First-principles data

Within transition-state theory with Eckart tunneling on ωB97M-V//ωB97X-D3(BJ), the gas-phase reaction SiCl3(CH2CH2CH3) + SiH(OSiH3)3 → Si(OSiH3)3(SiCl2(CH2CH2CH3)) + HCl (second reactant: a molecular model of a hydride; surface modeled: silica) (remark: not checked against measurements) is found to have a log10 of the reaction efficiency k/k_coll at 100 °C in the high-pressure limit of -40.4, a log10 of the reaction efficiency k/k_coll at 200 °C in the high-pressure limit of -33.2, a log10 of the reaction efficiency k/k_coll at 300 °C in the high-pressure limit of -28.5 and a log10 of the reaction efficiency k/k_coll at 400 °C in the high-pressure limit of -25.2.
monoclinic (P21/c) HfO2 (clamped to the polar phase's (101) plane at 0% biaxial strain, in its own lowest orientation) was studied in r²SCAN+rVV10 (remark: not checked against measurements; the monoclinic phase is strongly distorted), where its relative energy with respect to the ferroelectric Pca2_1 film equals 71.5 meV per formula unit.
Within ωB97X-D3(BJ), gaseous TaF5(AsH3)⁻ (doublet, anion of: (arsine)pentafluorotantalum) is found to have a ZPE correction of 0.919 eV.
Within harmonic free energies on RPBE//rev-vdW-DF2, adsorbed NH3 on the (211) surface of iridium (slab cell with a surface area of 1.09 nm²) (remark: rough, and ignores reactions) is found to have a θeq(200 °C, 10 Pa NH3) of 0.0 per nm², a θeq(300 °C, 10 Pa NH3) of 0.0 per nm² and a θeq(400 °C, 10 Pa NH3) of 0.0 per nm².
Within rev-vdW-DF2//r²SCAN+rVV10, SiMe3Cl adsorbed on 4H-SiC(0001), with one OH on each top Si atom (associative (non-dissociative) adsorption at 1.02 nm⁻²) (remark: not checked against measurements; an idealized termination) is found to have an adsorption energy (negative if bound) of -0.35 eV.
trigonal LaAlSi2 (P-3m1, No. 164) (relaxed using the r2SCAN functional) was studied in r²SCAN + Boltzmann transport with a constant mean free path (remark: this method missed its lab check; so anisotropic that a polycrystal's value can lie far from the mean), where its nH(295 K) from the magnitude of the mean Hall coefficient equals 0.574 ×10²² cm⁻³ and its Hall-effect mobility at 295 K per nm of carrier mean free path equals 4.57 cm² V⁻¹ s⁻¹.
the gas-phase reaction LaEt3 + NH3 → LaEt2(NH2) + C2H6 was studied in ωB97M-V//PBE0-D3(BJ) (remark: not checked against measurements; the reactants first form a complex; the barrier from the reactants' complex may be much higher), where its one-step activation enthalpy at 298 K relative to the separated reactants equals -26.3 kJ/mol, its Gibbs free energy of activation at 298 K and 1 bar (one step, relative to separated reactants) equals 13 kJ/mol, its Gibbs free energy of activation at 500 K and 1 bar (one step, relative to separated reactants) equals 41 kJ/mol and its Gibbs free energy of activation at 700 K and 1 bar (one step, relative to separated reactants) equals 68 kJ/mol.
Zr replacing Al in CuAu-ordered Ga0.5Al0.5As (P-4m2, No. 115) (ordered alloy) was studied in DD-RSH-CAM (remark: this method missed its lab check on levels), where its zero-phonon line (ZPL) for hole capture at q = 0 equals 1.28 eV, its lattice reorganization energy λ (h⁺ capture, initial q = 0) equals 0.11 eV, its luminescence band maximum for radiative capture of a hole by the defect with charge 0 equals 1.17 eV and its PL FWHM (300 K, hole capture, initial charge 0) equals 0.18 eV.
A C atom (bonded to 3 H and N; one of 6 alike) of intact adsorbed HfCp(NMe2)3 on pristine ruthenium (0001) substrate (coverage 0.99 × 10¹⁴ cm⁻²) was studied in r²SCAN on r²SCAN+rVV10 geometries, where its ground-state Bader charge of C equals 0.30 e, its net Bader charge of the core-ionized carbon atom, core-hole charge included equals -0.79 e, its Bader electron gain ΔN of the adsorbate in response to core ionization (overestimates the transferred charge) equals 0.62 and its spread of the C 1s initial-state shifts across like atoms (highest minus lowest) equals 0.12 eV.
Within transition-state theory on PBE0-D3(BJ)//ωB97M-V, the gas-phase reaction Si2H6 → SiH2 + SiH4 (remark: not checked against measurements; the saddle lies below the separated products) is found to have a log10(k∞/s⁻¹) at 200 °C of -10.0, a log10(k∞/s⁻¹) at 300 °C of -5.3 and a log10(k∞/s⁻¹) at 400 °C of -2.0.
Within r²SCAN ΔSCF, an O atom (neighbours Ga at 1.82 Å (which has 4 O), In at 2.12 Å (6 O), Zn at 2.14 Å (5 O); 3.02 Å from the defect) at an O vacancy holding one H (charge +1; as H on metal; the missing O was bonded to 2 In and 1 Ga; nearest metals In at 2.1 Å, In at 2.1 Å, Ga at 2.8 Å, Zn at 3.7 Å and Ga at 3.9 Å) in non-crystalline In–Ga–Zn oxide with [In]:[Ga]:[Zn] = 2:1:1 (remark: not checked against measurements; a learned potential made the glass; includes a lasting rearrangement of the glass; without the cell's charged background, about 0.2 eV higher per unit of positive charge) is found to have an O 1s binding energy relative to the average for oxygen in the defect-free film of -0.53 eV.
Within r²SCAN+rVV10, the reaction F* + MoCl5 → Cl* + MoFCl4 on amorphous Si3N4 bearing 4.3 fluorine atoms and 4.3 NH groups per square nanometer (in-plane cell area 1.16 nm²) (remark: not checked against measurements; its edge-sharing tetrahedra may be unusually reactive; one patch of a glass that a learned potential made; the slab has a lower form) is found to have a reaction energy with the products still adsorbed, referenced to the separated reactants of -0.08 eV, a ΔE, separated reactants → separated products of 0.48 eV and a gaseous product desorption energy of 0.57 eV.